Simulation summary

monoclinic HfO2, La at the Hf position (La_Hf), net spin moment: 1 μB for charge 0, 0 μB for charge -1 | r2SCAN meta-GGA (remark: such barriers missed their lab check, and real ones can be far lower) | classical barrier to electron trapping by the defect in charge state 0, from configuration-coordinate curves 1.38 eV
the reaction SiCl2* → SiCl* + Cl* on Si-terminated C54-TiSi2(111) precovered with 17.6 Si per nm², 1.36 nm² cell | harmonic transition-state theory on RPBE//rev-vdW-DF2 (remark: the surface itself rearranges; the layer rearranges into a lower form than its reference; an adsorbed state may be short-lived; the layer has a lower arrangement that the search missed; the search may have missed a lower arrangement of the layer) | log10 of the backward rate constant in site⁻¹ s⁻¹ at 300 °C and unit coverages 6.0
Ca/Ta co-substituted wurtzite GaN with cation-site fractions of 4.17% Ca and 2.08% Ta, zero stress, single Ga45Ca2TaN48 SQS, homogeneous polarization switching via the nonpolar h-BN-like phase | HSE06 on r2SCAN+rVV10 geometries (remark: not checked against measurements) | ferroelectric switching energy barrier 428.6 meV per formula unit
N4Si3, N primary knock-on atom (PKA), β-Si3N4 type, PKA site: off 3-fold axes, CN = 3 (Si), cell: 182 atoms, 0 K, PKA direction: [0.21 -0.78 0.57 1], angle to a PKA→neighbor bond vector = 27°, impact parameter b = 0.8 Å for Si at 1.5 Å along the recoil direction | r2SCAN molecular dynamics (remark: not checked against measurements; from the kinematics of one head-on collision with a free atom) | threshold H ion energy for any lasting displacement damage 94.6 eV | threshold He ion energy for any lasting displacement damage 34.3 eV | threshold B ion energy for any lasting displacement damage 24.1 eV | threshold F ion energy for any lasting displacement damage 24.3 eV | threshold Ar ion energy for any lasting displacement damage 30.8 eV | threshold As ion energy for any lasting displacement damage 44.6 eV
3C-SiC (F-43m), As on Si's site, charge +1, no free-carrier scattering | HSE06 (partly with r2SCAN force constants) + T-matrix and Boltzmann transport (remark: the same calculation in r2SCAN missed its lab check on dopants that give free carriers; the defect's scattering is probably a little low; may not be converged in the phonon mesh) | threshold defect concentration (10% decrease in lattice thermal conductivity κ_lat, 300 K) 5.5e+18 cm⁻³ | threshold defect concentration (50% decrease in lattice thermal conductivity κ_lat, 300 K) 1.1e+20 cm⁻³
F-43m GaAs with [Si_Ga] = 1.4×10²¹ cm⁻³ (6.25% of Ga sites), periodic neutral impurities, r2SCAN lattice of the undoped host, spin-orbit coupling neglected | TASK on r2SCAN geometries (remark: not checked against measurements) | band velocity renormalization v/v_undoped at the Fermi surface (corrected for Brillouin-zone folding) 1 | Bloch spectral weight of the unfolded band at the Fermi level E_F 91 % | Si character of the band at the Fermi surface 6.9 % | projected weight of the undoped band on the atom to be replaced, at the Fermi surface 3.9 %
Zn_i in a-SiN:H ([H] = 20 at.%), charge state +1, E_F at midgap, averaged over the lowest-energy site of each cell | r2SCAN meta-GGA (remark: not checked against measurements; the glass is a bond-switching model; the guest binds to a flaw of the glass in some cells) | dissolution energy relative to bulk Zn 2.08 eV | insertion energy relative to an isolated Zn atom 0.60 eV
bare Ru(0001), band of the skeletal bend at C bonded to two C and N (mixed with the skeletal bend at CH bonded to two C and Ru; the 3rd highest in wavenumber of 3 such; one mode per cell) at the reacting site after the step aniline → NHPh* + H* (aniline dissociates at a bond to H), 1.0 nm² cell | DFT (PBEsol) (remark: such values missed their lab check in r2SCAN+rVV10; the product may have lower forms) | harmonic frequency 389 cm⁻¹
amorphous InGaZnO_x (In/Ga/Zn molar ratio 5/1/6), Zn atom (bonded to 3 O and 1 H; to 4 O without the defect; 1.99 Å from the defect) at an O vacancy holding one H (charge +1; as H on metal; the missing O was bonded to 2 In and 2 Zn; nearest metals Zn at 2.0 Å, In at 2.2 Å, Zn at 2.2 Å, In at 2.3 Å and Ga at 3.7 Å) | LAK on r2SCAN geometries (remark: such values missed their lab check; a learned potential made the glass; the sign means little, as η is near 1) | ⁶⁷Zn C_Q -41.0 MHz
aqueous conversion of [Cu(SO4)2(H2O)4]²⁻ (octahedral, doublet, ligand bound by 2 sulfuryl O) to [Cu(SO4)2(H2O)3]²⁻ (square pyramidal, doublet, ligand bound by 2 sulfuryl O), balanced by liquid water; ligand, in any protonation state: sulfate | ωB97M-V/SMD//B3LYP-D4 with no outer waters (remark: not checked against measurements) | standard free energy change ΔG° at 25 °C -5.1 kJ mol⁻¹
In2O3 (bixbyite), (111) surface, no adsorbates, top In atom (originally bonded to 5 O) carrying 3 CH3COO (the surface has 3 H on its O atoms), surface unit cell of 1.78 nm² | r2SCAN+rVV10 (remark: a state may be metastable) | atomic charge of In from Bader analysis 2.00 e | combined Bader charge of the ligands -2.17 e | Δz(In), outward positive 1.40 angstrom | length of the shortest bond between In and a surface atom 2.05 angstrom | number of remaining In–surface bonds 2
amorphous SiO2 with 4.1 OH per nm², reaction O-H* + MoCl5 → O-MoCl4* + HCl at a full inhibitor layer of butyltrihydroxysilane (bound by Si(nBu)(OH)3 + H* → SiC4H11O2* + H2O; 2.8 per nm²), 1.45 nm² cell, gas at 10 Pa | transition-state theory on HSE06-D3(BJ)//r2SCAN+rVV10 (remark: not checked against measurements; one patch of a glass that a learned potential made; the slab has a lower form; with estimated vibrations) | log10(r_net / s⁻¹) per site at 250 °C, competing reactions neglected -6.4 | log10(r_net / s⁻¹) per site at 400 °C, competing reactions neglected -5.1 | log10(r_net / s⁻¹) per site at 550 °C, competing reactions neglected -4.2
polar orthorhombic (Pca21) Hf0.5Zr0.5O2 with Ti on 6.25% of the cation sites, ε_xx = ε_yy = -3% referred to the polar phase's (001) plane, this phase's own lowest-energy orientation, one SQS realization, Hf15Zr15Ti2O64 | HSE06 on r2SCAN+rVV10 geometries (remark: not checked against measurements) | highest occupied level relative to that of the polar Pca2_1 film, aligned at the anions -0.11 eV | conduction band minimum relative to that of the polar Pca21 film (aligned at the anions) -0.10 eV
EI fragmentation Mo(CO)(PF3) + e⁻ → [CO]⁺ + Mo(PF3) + 2e⁻ (gas phase) | PBE0-D3(BJ)//ωB97X-D3(BJ) (remark: not checked against measurements; a ground state's spin is unsure) | thermochemical threshold E_th(0 K) 15.93 eV
fivefold site on the (100) surface of ScF3, reaction ScCl* + 2 F* → Sc vacancy + ScF2Cl(g) at a top Sc atom (originally bonded to 5 F), surface unit cell of 1.62 nm² | RPBE//r2SCAN+rVV10 (remark: not checked against measurements; the vacancy's form may be peculiar to r2SCAN+rVV10) | energy cost of releasing the etch product from the surface into the gas phase 4.45 eV
OH/H-terminated Si(100)-(2×1) (one of each per dimer, all OH on the same side of the dimer row), band of the antisymmetric C-H stretch of CH3 bonded to N (the lower in wavenumber of 2 such; 4 modes per cell) at the reacting site after the step O-H* + Hf(NEtMe)4 → O-Hf(NEtMe)3* + HNEtMe, 1.2 nm² supercell | r2SCAN+rVV10 (remark: the product may have lower forms) | harmonic freq. (intensity-weighted avg.) 2995 cm⁻¹ | anharmonic wavenumber ν̃_anh (Morse approximation) 2864 cm⁻¹ | harmonic frequency with H replaced by D 2218 cm⁻¹
H2O adsorbed on fluorinated MgO(111), with 13.1 bridging F per nm², associative (non-dissociative) adsorption at 1.09 nm⁻² | r2SCAN+rVV10 | substrate deformation energy E_def,sub 0.02 eV | adsorbate distortion energy 0.00 eV | E_int between the deformed adsorbate and surface -0.16 eV | adsorption energy contribution from nonlocal vdW correlation -0.07 eV | change in zero-point vibrational energy on adsorption 0.04 eV | ω_max of the adsorbate (harmonic) 3902 cm⁻¹
polar orthorhombic (Pca21) Hf0.5Zr0.5O2 with Te on 6.25% of the cation sites, fully relaxed, single Hf15Zr15Te2O64 SQS | DFT-LDA (remark: not checked against measurements) | unit-cell parameter a 5.220 angstrom | b 5.013 angstrom | c-axis lattice parameter 5.026 angstrom
W (110), bare, reaction Mo(MeCp)(CO)2(NO) → O* + C8H7MoNO2* (Mo(MeCp)(CO)2(NO) = dicarbonyl(methylcyclopentadienyl)(nitrosyl)molybdenum) at a full inhibitor layer of (dimethylamino)trimethylsilane (bound by SiMe3(NMe2) → SiC5H14N* + ½ H2; 2.0 per nm²), less one molecule per cell,, 1.48 nm² supercell, gas pressure 10 Pa | transition-state theory on rev-vdW-DF2//r2SCAN+rVV10 (remark: not checked against measurements; an upper limit; with estimated vibrations) | log10(r_net / s⁻¹) per site at 150 °C, competing reactions neglected 4.2 | log10(r_net / s⁻¹) per site at 250 °C, competing reactions neglected 4.2 | log10(r_net / s⁻¹) per site at 350 °C, competing reactions neglected 4.1
monoclinic HfO4Zr (No. 7), missing O atom paired with F at the O position (v_O–F_O), polar orthorhombic phase, Hf and Zr in alternate (001) planes, charge +1, on the O site with 2 Hf at 2.12 to 2.24 Å and 2 Zr at 2.15 to 2.26 Å and the O site with 2 Hf at 2.04 to 2.13 Å and 1 Zr at 2.17 Å, atom: F with 2 Hf at 2.15 to 2.28 Å, 1 Zr at 2.31 Å and 5 O at 2.49 to 2.71 Å, part of the defect | HSE06 ΔSCF on r2SCAN geometries (remark: such values missed their lab check, which had only other elements) | F 1s BE shift referenced to the fluorine-on-oxygen defect with charge +1 -0.07 eV
acetone adsorbed on amorphous Al2O3 with 7.2 OH per nm², associative (non-dissociative) adsorption at 0.90 nm⁻² | HSE06-D3//r2SCAN+rVV10 (remark: not checked against measurements; one small patch, and a learned potential made the glass; the surface is metastable, as it has a lower form) | E_slab+ads − E_slab − E_ads,free -1.09 eV
gas-phase ligand exchange Cu(acac)2 + AlH(CH3)2 → CuH(acac) + Al(acac)(CH3)2, acac: acetylacetonate | PBE0-D3(BJ)//ωB97X-D3(BJ) (remark: not checked against measurements) | transition-state enthalpy at 298 K (relative to the separated reactants, doublet path, step 2 of 2) -113.7 kJ/mol
additional H atom in a-Ta2N, one structural model, energetically preferred site, distances to Ta: 1.90, 2.04, 2.05 Å | r2SCAN meta-GGA (remark: a learned potential made the glass) | H vibrational frequency (frozen host, lowest of three modes) 561 cm⁻¹ | ν_2 of H (fixed host, ν_1 ≤ ν_2 ≤ ν_3) 1201 cm⁻¹ | vibrational frequency ν_max of H (highest of 3 modes, fixed host) 1408 cm⁻¹
surface reaction HI_ads + O_ads → OH_ads + I_ads on Mo(111) | rev-vdW-DF2 (remark: not checked against measurements) | reaction energy relative to isolated adsorbed species, without coadsorbate interactions -1.81 eV
Si3≡Si• dangling bond near the SiO2/Si(001) interface, model 3, 0.8 Å into the Si from interface 2, total charge -1, reaction: Si-H + H in a bond of the channel → bare Si + H2 | r2SCAN meta-GGA (remark: one path at one site in one model; the bonds that change differ from those named; the same calculation in HSE06 missed its lab check) | energy of the transition state relative to the neutral dangling bond alone, H2 in the gas and an electron at the conduction edge of Si 1.01 eV
trigonal Te (No. 152), As interstitial defect (As_i) | r2SCAN+rVV10 with HSE06 band edges (remark: an unsure finite-size correction; a lower state may be missing; spin-orbit coupling matters here, and is left out; a charge may not be stable; this method missed its lab check) | charge-state transition level (3+/1+) referenced to the VBM 0.15 eV | charge-state transition level (3+/1+) under the CBM 0.46 eV | charge-state transition level (1+/0) referenced to the VBM 0.39 eV | donor ionization energy (1+/0) 0.22 eV | acceptor ionization energy (0/1-) 0.43 eV | charge-state transition level (0/1-) under the CBM 0.18 eV
nitrogen vacancy near the interface of (0001)-oriented GaN with Al2O3, d = 1.5 Å from interface 1 into GaN, (0001) Ga-face of GaN abutting Al2O3, NN: 4 Ga | HISS (remark: one site in one model; a metastable level in HSE06; the same calculation in HSE06 missed its lab check) | (0/-1) charge transition level above the VBM of GaN 3.24 eV
monoclinic Al7InN8 (No. 8), Ag at the Al position (Ag_Al), chemically ordered alloy, 2a site, 4 N neighbors, mean bond length 1.91 Å | HSE06 hybrid DFT | spectral width of the emission at T = 300 K (e⁻ capture, initial q = -1) 0.53 eV
monoclinic Hf0.5Zr0.5O2 of space group P21/c doped with Ta at a 3.12% cation-site fraction and N at a 1.56% anion-site fraction, fully relaxed, single Zr16Hf15TaO63N SQS | r2SCAN+rVV10 | effective number of nearest neighbors of O 3.4 | mean interatomic distance from O to its bonded neighbors 2.133 angstrom | effective number of nearest neighbors of N 3.8 | mean interatomic distance from N to its bonded neighbors 2.121 angstrom
perovskite compound BiAlO3, relaxed to zero stress, R3c symmetry, referred to the pseudocubic cell with a ≤ b ≤ c | DFT (PBEsol) (remark: not checked against measurements) | average Al polar off-centering along a 0.081 angstrom | mean Al polar displacement ⟨u_b⟩ 0.081 angstrom | avg. Al polar shift ∥ c 0.081 angstrom
Pt(111) slab, initially bare, with H surface coverage of 11.2 atoms per square nanometre, reaction 1/2 H2(g) → H(surface), surface unit cell of 0.80 nm² | rev-vdW-DF2//r2SCAN+rVV10 (remark: r2SCAN+rVV10 missed its lab check; r2SCAN+rVV10's magnetism here may be an artefact) | mean ΔE_rxn from zero up to this coverage -0.40 eV | average ΔE of reaction over the coverage range from 7.5 per nm² to the present coverage -0.32 eV
the gas-phase dissociative electron attachment e⁻ + Te(OMe)2 → Te(OMe)⁻ + OCH3 | r2SCAN-D4//ωB97X-D3(BJ) (remark: not checked against measurements) | thermochemical threshold E_th(0 K) 0.36 eV